Calculated properties

In4TeSe2S (P3m1), Sb substituting for Se (site 2 of 2), 1 in 8 / PBE+D3 (remark: doubtful) / total spin moment m_s of the cell 0.451 μB / maximum spin magnetic moment on a single atom 0.038 μB
BN (boron nitride) (P-6m2), neutral Li in an interstitial position (Li_i), 48-atom cell / mBJ (remark: doubtful) / total spin moment m_s of the cell 1 μB / maximum spin magnetic moment on a single atom 0.345 μB
GeSi2N4 (Cc), Al substituting for Si (site 2 of 2), 1 in 8 / PBEsol / total spin moment m_s of the cell 0.999 μB / maximum spin magnetic moment on a single atom 0.084 μB
Li2TiWO6 (R3), V substituting for W, 1 in 4 / PBE (remark: doubtful) / total spin moment m_s of the cell 0.942 μB / maximum spin magnetic moment on a single atom 0.120 μB
byströmite (magnesium antimonate), N incorporated on the O sublattice (N_O) (site 1 of 2), 1 in 24 / AM05 / total spin moment m_s of the cell 1 μB / maximum spin magnetic moment on a single atom 0.571 μB
BiI (bismuth monoiodide) (P-1), Te incorporated on the I sublattice (Te_I) (site 4 of 4), 1 in 16 / r2SCAN+D3(BJ) / total spin moment m_s of the cell 0.995 μB / maximum spin magnetic moment on a single atom 0.338 μB
LiCNS (P63mc), O incorporated on the N sublattice (O_N), 25% O / PBEsol / total spin moment m_s of the cell 1 μB / maximum spin magnetic moment on a single atom 0.153 μB
Ga3PAs2 (P3m1), Ge substituting for P (site 1 of 2), 1 in 6 / PBEsol (remark: doubtful) / total spin moment m_s of the cell 0.170 μB / maximum spin magnetic moment on a single atom 0.014 μB